Simulation summary

We ran MS1 on a 2D sheet of WMoSSe₃ (space group P2/m, No. 10) (1L) (remark: doubtful: it includes the strain energy of another functional's geometry) and found that its formation energy from the elements is -0.6 eV/atom.